Simulation summary

Crystal, System, Method, Remark, Result
Si(nPr)(OMe)3 adsorbed on bare Cu(111), 0.67 intact molecules per nm², vdW-DF2, the same calculation in r2SCAN+rVV10 missed its lab check, adsorption energy (negative if bound) -0.73 eV
single Cu atom adsorbed at a close-packed step of Mo(110), -, transition-state theory on RPBE with r²SCAN+rVV10's prefactor, "the same calculation in r2SCAN+rVV10 missed its lab check on barriers; the prefactor is assumed, and may be tenfold off", rate per path of descending the step by exchange (25 °C) 4.8e-06 s⁻¹; rate per path of descending the step by exchange (100 °C) 0.015 s⁻¹; rate per path of descending the step by exchange (250 °C) 140 s⁻¹; rate per path of descending the step by exchange (400 °C) 22000 s⁻¹